Calculated properties

We ran DFT-PBEsol on NaSbTe2 [R3m] and found that its elastic constant C13 is 18.75 GPa, its elastic constant C33 is 52.71 GPa, its elastic constant C44 is 10.24 GPa, its νH is 0.306, its isotropic aggregate VP is 3.078 km/s and its transverse wave speed cT in a polycrystalline solid is 1.628 km/s.